- O vacancy with added 2 H near the interface of SiO2 on Si0.75Ge0.25(110) strained to Si, at a depth of 0.3 Å in amorphous SiO2 from interface 1: HSE (remark: one site in one model; not checked against measurements) binding energy (positive if bound) relative to 2 separate atoms of interstitial H 5.2 Å into the amorphous SiO2 (Fermi level at the VBM of Si0.75Ge0.25) 2.20 eV, binding energy (positive if bound) relative to 2 separate atoms of interstitial H 5.2 Å into the amorphous SiO2 (Fermi level at mid-gap of Si0.75Ge0.25) 3.10 eV, binding energy (positive if bound) relative to 2 separate atoms of interstitial H 5.2 Å into the amorphous SiO2 (Fermi level at the CBM of Si0.75Ge0.25) 3.99 eV
- the reaction IrH(PF3)4* → IrH(PF3)3* + PF3* on Ir(111) precovered with 5.6 CO per nm², 1.61 nm² cell: optB88-vdW//rev-vdW-DF2 (remark: the same calculation in rev-vdW-DF2 missed its lab check on clean surfaces' barriers; no saddle was found on the path) peak energy of the proposed pathway relative to the adsorbed products at infinite separation 3.50 eV, highest energy on the proposed pathway, relative to the vapour-phase reactant 0.06 eV
- Si on C's site near the interface of nitrided SiO2 on the polar faces of 4H-SiC, 6.4 Å into the 4H-SiC from interface 1, the Si face, (0001), of 4H-SiC against nitrided SiO2, at a site bonded to 4 Si: HSE (remark: one site in one model; one charge is only metastable; this method missed its lab check) Et − Ev (+2/+1), 4H-SiC -0.09 eV, (+2/+1) level below EC of 4H-SiC 3.22 eV, +2/+1 trap level above the valence band edge of amorphous SiO2 2.39 eV, trap depth below the conduction band of amorphous SiO2, +2/+1 transition 5.08 eV
- Al5Mo (R-3c, no. 167), pair made of the O interstitial and an Al vacancy, V_Al on the 18e site: r2SCAN + defect scattering theory (remark: not checked against measurements) average residual resistivity per at.% over crystal directions, dilute limit 31.2 μΩ cm per at.%, specific residual resistivity along the a axis (dilute limit) 34.8 μΩ cm per at.%, out-of-plane (c-axis) residual resistivity per at.%, dilute limit 24.1 μΩ cm per at.%
- wurtzite GaN (P6_3mc, no. 186), P interstitial, charge-neutral paramagnetic centers with 1 unpaired electron, N_def = 1×10^20 cm^-3: PBEsol (partly with r2SCAN force constants) + T-matrix and Boltzmann transport (remark: the same calculation in r2SCAN missed its lab check; leaves out scattering by the defect's spin or reorientation; from a small supercell, whose images affect the defect strongly) κ_lat perpendicular to c at 300 K 91.8 W/m·K, lattice contribution to the thermal conductivity in the c direction at 300 K 96.3 W/m·K
- lanthanum solute at the Σ9 (114)[1-10] coincidence-site-lattice symmetric tilt boundary in bcc molybdenum, solute coverage of one atom per 0.84 nm²: r²SCAN (remark: not checked against measurements) ΔE_seg,FS from substitutional bulk Mo, solute in as-cleaved position, negative if bound -5.07 eV
- Ti (P6_3/mmc, no. 194), Hf diffusing by the vacancy mechanism, substituting for Ti, as a complex with a vacant Ti site: RPBE on r2SCAN geometries (remark: the same calculation in r2SCAN missed its lab check on differences between solutes; a structure wasn't relaxed in its final electronic state) activation energy of diffusion with equilibrium vacancies 2.54 eV, activation energy of diffusion at a fixed vacancy concentration 0.46 eV
- C_O + H near the interface of amorphous Al2O3 on amorphous InGaZnO4, at a depth of 1.2 Å in amorphous InGaZnO4 from interface 1: TASK (remark: one site in one model; a metastable level in HSE06; the glass itself may hold the carrier; its depth differs with its charge; the same calculation in HSE06 missed its lab check) 0/-1 trap level above the valence band edge of amorphous InGaZnO4 1.91 eV
- amorphous In-Zn-O with In:Zn = 5:1, In atom (with a share of the trapped electrons; neighbours O at 2.07, 2.15, 2.26, 2.33 and 2.37 Å; nearest metal In at 2.89 Å; 4.11 Å from the defect) at interstitial H (charge -1; as a hydroxyl; nearest metals In at 2.5 Å, In at 2.5 Å, In at 2.6 Å, In at 2.9 Å and In at 2.9 Å): LAK on r2SCAN geometries (remark: such values missed their lab check, which had only other elements; a learned potential made the glass; the structure isn't a minimum in HSE06; it may ionize in a larger cell; metals trap two of the electrons, and in HSE06 such forms are almost never as stable as charge +1; includes a lasting rearrangement of the glass) ¹¹⁵In quadrupolar coupling constant C_Q 222 MHz, EFG asymmetry parameter η 0.74
- clean In2O3(111) (bixbyite, space group Ia-3), F atom (in F3Si; bonded to Si; one of 3 alike) of reacted SiF4 (split into F3Si (on O) and F (on In)), 0.56 nm⁻² coverage: PBEsol ΔSCF on r2SCAN+rVV10 geometries (remark: its lab check passed, but had no case like this; other products may be lower) F 1s BE (vs. E_vac of the adsorbate-free surface, one-point calibration to experiment) 692.13 eV
- the aqueous cleavage of the Si-N bond of Si(NH2)2(OH)-NHSiH3 (a cluster model of silicon nitride) by water, 1 further explicit water, in pure water, associative path: ωB97M-V/SMD//B3LYP-D4 (remark: this method missed its lab check; in ωB97M-V/SMD it lies below a neighboring minimum, so is no barrier from that side) relative free energy of the second transition structure (H transfer) at 25 °C, with the sum of the isolated reactants set to zero 45.1 kJ mol⁻¹, ΔG(TS3, H transfer) vs. separated reactants at 25 °C 43.5 kJ mol⁻¹
- amorphous Ga-Zn oxide (Ga:Zn = 1:5), O atom (bonded to 1 Ga and 2 Zn; 3.20 Å from the defect) at interstitial H (charge -1; as a hydroxyl; nearest metals Zn at 2.3 Å, Zn at 2.5 Å, Zn at 2.8 Å, Zn at 3.0 Å and Zn at 3.4 Å): r²SCAN (remark: such values missed their lab check; a learned potential made the glass; metals trap two of the electrons, and in HSE06 such forms are almost never as stable as charge +1; includes a lasting rearrangement of the glass) electric quadrupole coupling constant C_Q of the O-17 nucleus 4.62 MHz, EFG asymmetry parameter η 0.36
- otherwise clean GaAs(110) surface, reaction Ga(C2H5)2* → GaC2H5* + H* + C2H4(g) (β-hydride elimination; the group's β H atom goes to a surface Ga atom that is three or more bonds from its site) at two bonded surface atoms (Ga-H and As-Ga(C2H5)2), 1.35 nm² simulation cell: r2SCAN+rVV10 H-Ga distance in the product between the atoms that were meant to bond 2.04 Å
- Al(CH2CHCH2)(C2H5)2* dissociation to Al(C2H5)2* + CH2CHCH2* on Ni2Al3(10-11)-Al: RPBE//rev-vdW-DF2 (remark: this method puts whole depositions too far uphill) energy of reaction with all species adsorbed separately -0.57 eV
- amorphous Ga-Zn-O with Ga:Zn = 2:1, Ga atom (with a share of the trapped electrons; neighbours O at 1.83, 1.89 and 1.90 Å; nearest metal Ga at 2.47 Å; 1.27 Å from the defect) at an O vacancy with one H 3.5 Å away (charge -1; as H on metal; the missing O was bonded to 2 Ga and 1 Zn; the metals nearest to the vacant site are Ga at 1.3 Å, Ga at 1.8 Å, Zn at 2.1 Å, Ga at 3.2 Å and Ga at 3.5 Å): r²SCAN (remark: a learned potential made the glass; metals trap two of the electrons) sphere-projected s population difference for the same atom (defective minus defect-free) 0.08
- zinc blende AlN with Zn on 25% of the cation sites and Ge on 25% of the cation sites, stress-free, one quasi-random Al24Zn12Ge12N48 cell: r²SCAN (remark: not checked against measurements) energy relative to the wurtzite phase 9.7 meV per formula unit
- In0.5Ga0.5As(110) slab, initially bare, with Cl surface coverage of 5.5 atoms per square nanometre, reaction 1/2 Cl2(g) → Cl(surface), in-plane supercell area: 1.46 nm2: r2SCAN+rVV10 (remark: this method missed its lab check on metals; a rebuilt layer, which a real surface needn't reach; the alloy is an ordered stand-in) coverage-averaged reaction energy, 0 → this coverage -1.96 eV, coverage-averaged reaction energy, 4.1 nm⁻² → this coverage -2.10 eV
- aqueous-phase scission of the germanium–silicon bond in GeH2(SiH3)-SiH3 (a molecular model for SiGe) by the OH⁻ ion, no additional explicit H2O molecules, 1 mol/L etchant, direct route without an adduct: ωB97M-V/SMD//B3LYP-D4 (remark: this method missed its lab check; with so few waters the barrier may be far off; ωB97M-V's barriers for Ge and SiGe are far above those from measured etch rates) Δ‡G at 25 °C (greatest increase from the reactants or any preceding local minimum) 77.8 kJ mol⁻¹, log10(k_Eyring/s⁻¹) per bond at 25 °C with 1 mol/L etchant -0.8, log k2 (Eyring, per bond, k2 in M⁻¹ s⁻¹, 25 °C, infinite dilution) -0.8
- rhombohedral AlLaO3, Ca atom occupying a La lattice site, total magnetic moment 1 μB for q = 0 and 0 μB for q = -1: HSE (remark: such values missed their lab check) effective harmonic phonon energy of the q = 0 potential energy curve in the 0/-1 configuration coordinate diagram 17 meV, Franck–Condon shift dFC in charge state -1, from the geometry of charge state 0 1.12 eV, electron–phonon coupling strength (Huang–Rhys factor) in charge state -1, from the geometry of charge state 0 38, effective harmonic phonon energy of the q = -1 potential energy curve in the 0/-1 configuration coordinate diagram 24 meV, PL FWHM (0 K, electron capture, initial charge 0) 0.52 eV
- clean wz-ZnO(10-10) surface, ordered monolayer of the carboxylic acid C13H10O2 (R-COOH → RCOO* + H*, R = biphenyl-4-yl, H* on a surface anion), 3.98 molecules/nm², 2 per cell: optB88-vdW on rev-vdW-DF2 geometries (remark: this kind of calculation missed its lab check; such changes were mostly too negative) work function change upon coating (vacuum level shift, no band bending) -1.29 eV
- reaction Ti(CH3)2Cp2(g) + 1/3 Si3H8(g) → TiSi(s) + 16/7 CpH(g) + 4/3 H2(g) + 4/7 CH4(g): RPBE//rev-vdW-DF2 (remark: this method missed its lab check, putting depositions too far uphill) electronic reaction energy ΔEr -0.02 eV, reaction free energy at 200 °C with each gas at 1 bar -1.92 eV, reaction free energy at 300 °C with each gas at 1 bar -2.28 eV, reaction free energy at 400 °C with each gas at 1 bar -2.63 eV
- reconstructed m-HfO2(001) (initially bare) with 2.8 per nm² of O→2 Cl substitutions, recoil ejection of HfCl from the surface, single trajectory, E_recoil = 25.31 eV, HfCl with its bridging ligands kicked collectively along the outward normal, 5 Hf–O + 1 Hf–Cl + 1 Cl–Hf bonds to the surface, Hf depth 3.62 Å below the top atom, cell area 1.06 nm², 0 K, leaving fragment = kicked atoms + ligands still attached − any lost: r2SCAN molecular dynamics rise of the departing fragment at 10.66 fs 0.50 Å, rise of the departing fragment at 22.89 fs 1.04 Å, rise of the departing fragment at 36.2 fs 1.57 Å, rise of the departing fragment at 48.23 fs 2.01 Å, rise of the departing fragment at 63.84 fs 2.53 Å, rise of the departing fragment at 80.13 fs 3.01 Å
- wurtzite AlN (P63mc), S on N's site next to Zr on Al's site, charge +1, spin 1/2, about Cs symmetry, nucleus: S with 3 Al at 2.20 Å and 1 Zr at 2.44 Å, part of the defect, 2.44 Å from the atom with the most spin: PBEsol on HSE06 geometries (remark: the isotropic part lacks core polarization) isotropic ³³S hyperfine constant -8.22 MHz, dipolar part T of the ³³S hyperfine tensor (A∥ = A_iso + 2T) -0.69 MHz
- chlorine-passivated Si(100)-2×1 surface with a single Cl on every dimer atom, F atom (in F5Ta; bonded to Ta; F-Ta 1.83 Å) of reacted TaF5 (turned into ClF5Ta (with Cl from the slab, on Si)), 0.85 nm⁻² coverage: r2SCAN on r2SCAN+rVV10 geometries (remark: other products may be lower) ground-state q_Bader(F) -0.59 e, Bader charge on core-ionised F, counting the hole's positive charge 0.08 e, ΔN_Bader of the adsorbate (core-hole state minus ground state, overestimates charge transfer) 0.23